- rhombohedral Sr3Cu3Zn (R3m, #160): r²SCAN, for the best-conducting or the mean polarisation ħω_p of the lowest plasmon (most conductive polarisation or polarisation average) 5.83 eV
- 3R-tantalum carbosulfide: r²SCAN, for the best-conducting or the mean polarisation ħω_p of the lowest plasmon (most conductive polarisation or polarisation average) 22.80 eV
- CaMg2Pd (Cmcm): r²SCAN, for the best-conducting or the mean polarisation ħω_p of the lowest plasmon (most conductive polarisation or polarisation average) 9.06 eV
- tetragonal CaMgPb2 (P4/mmm, #123), wavelength: 532, thickness: 10: PBEsol, for the best-conducting or the mean polarisation ħω_p of the lowest plasmon (most conductive polarisation or polarisation average) 11.69 eV
- orthorhombic HfZr2Sb3 (Cmcm, #63): r²SCAN, for the best-conducting or the mean polarisation ħω_p of the lowest plasmon (most conductive polarisation or polarisation average) 17.31 eV
- BiPtS (Imma): r²SCAN, for the best-conducting or the mean polarisation (remark: above a zero of ε1 at 8.78 eV that is too damped to count) ħω_p of the lowest plasmon (most conductive polarisation or polarisation average) 17.56 eV
- Li2HgZn (F-43m): r²SCAN+rVV10, for the best-conducting or the mean polarisation ħω_p of the lowest plasmon (most conductive polarisation or polarisation average) 3.13 eV
- orthorhombic CaMg4Pd (Cmcm, #63): r²SCAN, for the best-conducting or the mean polarisation ħω_p of the lowest plasmon (most conductive polarisation or polarisation average) 9.86 eV
- trigonal AcTh2BiSb2 (P-3m1, #164), wavelength: 633, thickness: 10: r²SCAN, for the best-conducting or the mean polarisation ħω_p of the lowest plasmon (most conductive polarisation or polarisation average) 1.15 eV
- orthorhombic Ca2Hg (Pnma, #62): r²SCAN, for the best-conducting or the mean polarisation (remark: above a zero of ε1 at 3.25 eV that is too damped to count) ħω_p of the lowest plasmon (most conductive polarisation or polarisation average) 7.54 eV
- cubic CaCdIn6 (Fm-3m, #225), wavelength: 532, thickness: 10: PBEsol, for the best-conducting or the mean polarisation ħω_p of the lowest plasmon (most conductive polarisation or polarisation average) 10.75 eV
- Heusler Cu2ZrAl: r²SCAN, for the best-conducting or the mean polarisation (remark: above a zero of ε1 at 1.06 eV that is too damped to count) ħω_p of the lowest plasmon (most conductive polarisation or polarisation average) 14.85 eV
- PbNb2CCl2 (P-3m1): r²SCAN+rVV10, for the best-conducting or the mean polarisation ħω_p of the lowest plasmon (most conductive polarisation or polarisation average) 6.19 eV
- Zr2CS MAX phase (P63/mmc): r²SCAN+rVV10, for the best-conducting or the mean polarisation ħω_p of the lowest plasmon (most conductive polarisation or polarisation average) 20.94 eV
- hexagonal ZrTaN2 (P63/mmc, #194): r²SCAN, for the best-conducting or the mean polarisation ħω_p of the lowest plasmon (most conductive polarisation or polarisation average) 16.48 eV
- rutile tantalum dioxide (P42/mnm, #136): r²SCAN+rVV10, for the best-conducting or the mean polarisation ħω_p of the lowest plasmon (most conductive polarisation or polarisation average) 3.45 eV
- YRu2Si2 (I4/mmm): r²SCAN, for the best-conducting or the mean polarisation (remark: above a zero of ε1 at 2.55 eV that is too damped to count) ħω_p of the lowest plasmon (most conductive polarisation or polarisation average) 18.24 eV
- tetragonal KNa2Li2Bi4 (I4mm, #107): r²SCAN+rVV10, for the best-conducting or the mean polarisation ħω_p of the lowest plasmon (most conductive polarisation or polarisation average) 11.32 eV
- orthorhombic Ti2Se2S (Immm, #71), wavelength: 633, thickness: 200: PBEsol, for the best-conducting or the mean polarisation ħω_p of the lowest plasmon (most conductive polarisation or polarisation average) 20.13 eV
- cubic Ca3GaN (Pm-3m, #221): r²SCAN, for the best-conducting or the mean polarisation (remark: above a zero of ε1 at 1.50 eV that is too damped to count) ħω_p of the lowest plasmon (most conductive polarisation or polarisation average) 7.02 eV
- tetragonal SrZnSbAs (P4/nmm, #129): r²SCAN, for the best-conducting or the mean polarisation (remark: above a zero of ε1 at 1.98 eV that is too damped to count) ħω_p of the lowest plasmon (most conductive polarisation or polarisation average) 13.91 eV
- tetragonal Na2Pt2B (P4/mbm, #127), wavelength: 633, thickness: 10: PBEsol, for the best-conducting or the mean polarisation ħω_p of the lowest plasmon (most conductive polarisation or polarisation average) 1.03 eV
- tetragonal K3BaMgSi (P4/nmm, #129), wavelength: 633, thickness: 10: PBEsol, for the best-conducting or the mean polarisation ħω_p of the lowest plasmon (most conductive polarisation or polarisation average) 6.38 eV
- cubic LiPtBi (F-43m, #216), wavelength: 633, thickness: 10: r²SCAN, for the best-conducting or the mean polarisation (remark: above a zero of ε1 at 3.34 eV that is too damped to count) ħω_p of the lowest plasmon (most conductive polarisation or polarisation average) 14.38 eV